{"compound": "AgCl₄LiNa₂", "space_group": "R-3m", "method": "PET-OMat-S (machine-learned potential)", "incompressibility [GPa]": 28}
{"compound": "Al₄As₂PSb", "space_group": "P3m1", "method": "PBE", "incompressibility [GPa]": 64}
{"compound": "GaInO₆Sc₂", "space_group": "R3", "method": "MACE-MPA-0 (machine-learned potential)", "incompressibility [GPa]": 162}
{"compound": "SrPbSi2O6", "space_group": "P4/mmm", "method": "MACE-MPA-0 (machine-learned potential)", "incompressibility [GPa]": 178}
{"compound": "indium antimonide-I", "method": "PET-OMAD-S+D3(BJ) (machine-learned potential)", "incompressibility [GPa]": 37, "experimental value": "bulk modulus 47.4 GPa (zincblende)"}
{"compound": "CdHgS₆Zn₄", "space_group": "Pm", "method": "MACE-MPA-0+D3(BJ) (machine-learned potential)", "incompressibility [GPa]": 70}
{"compound": "Cd₃HgMgSe₅", "space_group": "Cm", "method": "PET-OMat-S (machine-learned potential)", "incompressibility [GPa]": 44}
{"compound": "Si₅Sn", "space_group": "P2/m", "method": "GFN1-xTB (tight binding)", "incompressibility [GPa]": 79}
{"compound": "Cd₈SSe₄Te₃", "space_group": "R3m", "method": "Stillinger-Weber (force field)", "incompressibility [GPa]": 49}
{"compound": "InO₇ScSi₂", "space_group": "C2", "method": "PBEsol", "incompressibility [GPa]": 164}
{"compound": "GaInO₃", "space_group": "R3m", "method": "MACE-MPA-0 (machine-learned potential)", "incompressibility [GPa]": 158}
{"compound": "GeBiSbTe4", "space_group": "R3m", "method": "rev-vdW-DF2", "incompressibility [GPa]": 34}
{"compound": "Ag₃Li₃Sn₂", "space_group": "Pmmm", "method": "PBE", "incompressibility [GPa]": 48}
{"compound": "Mo₂Ta", "space_group": "Cmcm", "method": "EAM (force field)", "incompressibility [GPa]": 237}
{"compound": "Hf₂SSe₃", "space_group": "Cm", "method": "PET-MAD-S 1.6+D3(BJ) (machine-learned potential)", "incompressibility [GPa]": 33}
{"compound": "half-Heusler NiSiTi", "method": "MACE-MPA-0+D3(BJ) (machine-learned potential)", "incompressibility [GPa]": 160}
{"compound": "Al₂As₃Ga₂P", "space_group": "Fmm2", "method": "r2SCAN", "incompressibility [GPa]": 78}
{"compound": "GeSiW", "space_group": "Cm", "method": "MACE-MPA-0 (machine-learned potential)", "incompressibility [GPa]": 229}
{"compound": "CoMoTi", "space_group": "Ima2", "method": "EAM (force field)", "incompressibility [GPa]": 183}
{"compound": "AlGaSb₂", "space_group": "Cm", "method": "PET-MAD-S 1.6 (machine-learned potential)", "incompressibility [GPa]": 50}
{"compound": "Bi₄S₃Te₃", "space_group": "C2/m", "method": "PET-MAD-S 1.6+D3(BJ) (machine-learned potential)", "incompressibility [GPa]": 32}
{"compound": "AlGaNP", "space_group": "P3m1", "method": "PBEsol", "incompressibility [GPa]": 110}
{"compound": "AlInO₃", "space_group": "C2/m", "method": "MACE-MPA-0 (machine-learned potential)", "incompressibility [GPa]": 141}
{"compound": "antiperovskite Ca3SnO", "space_group": "Pm-3m", "method": "MACE-MPA-0 (machine-learned potential)", "incompressibility [GPa]": 61}